DFT results

Formula & Symmetry & Case & Functional & Remark & Result \\
\hline
CrAlSe3 & P21/m, #11 & free-standing 2D crystal, 2 monolayers & HISS & - & conduction band minimum below the vacuum level 4.54 eV \\
(100)-oriented Rb2NiSb2 surface & Cmcm, #63 & thickness t = 14.7 Å & DFT-PBEsol & - & conduction band minimum below the vacuum level 2.53 eV \\
niobium monoboride & I41/amd, #141 & - & DFT-PBEsol & - & average DOS within approximately ±0.4 eV of the Fermi level 0.267 states/eV per atom \\
IrRhCo2 & I-4m2, #119 & Fe dopant on a Rh site (FeRh), substitution level 1/9 & DFT-PBEsol & doubtful & unit-cell parameter a 3.605 Å; c lattice constant 7.357 Å; ⟨d⟩ from the doped site to its 12 NNs 2.538 Å; change in average atomic volume -0.643 % \\
SnSi3 & Pm & Sb substituting for Sn (site 3 of 3), 1 in 6 & r2SCAN+SOC & - & average DOS within approximately ±0.4 eV of the Fermi level 0.195 states/eV per atom \\
(001)-oriented NbSn2 surface & I4/mmm, #139 & thickness t = 13.9 Å & r2SCAN+D3(BJ)-ATM & - & work function 4.01 eV \\
(010)-oriented Pd3Au4 surface & Immm, #71 & thickness t = 7.9 Å & DFT (r2SCAN) & - & work function 5.16 eV \\
(11-20)-oriented ZnAlPS surface & R3m, #160 & thickness t = 17.2 Å & HISS & - & computed band gap E_g 3.00 eV \\
CaFAt & - & Sb dopant on a Ca site (SbCa) in a sheet, substitution level 1/8 & hybrid DFT (HSE06) & doubtful & conduction band minimum below the vacuum level 4.07 eV \\
HfTiSi2O8 & Cm, #8 & neutral missing O atom (VO) (site 2 of 8), 36-atom supercell & DFT-PBEsol & doubtful: the cell isn't fully relaxed & total spin magnetic moment of the cell 0.000 Bohr magnetons; maximum site-projected spin moment 0.257 Bohr magnetons \\
Re2WNi12 & I4/m & - & hybrid DFT (HSE06) & - & E_f 0.09 eV per atom \\
V2Ti2O7 & P-1, #2 & - & DFT (r2SCAN) & - & total magnetic moment per atom 0.36 μB/atom \\